{"compound": "wurtzite aluminum nitride", "space_group": "#186", "system": "nearest-neighbor S_N–Be_Al pair, charge +1, spin 1/2, about Cs symmetry, nucleus: N with 3 Al at 1.90 Å, with the most spin", "method": "r²SCAN on HSE06 geometries", "remark": "in a test radical the isotropic part was over 25% off the all-electron value", "¹⁴N isotropic hyperfine coupling constant [MHz]": 42.4, "¹⁴N anisotropic hyperfine constant b (A∥ = a + 2b) [MHz]": 33.7}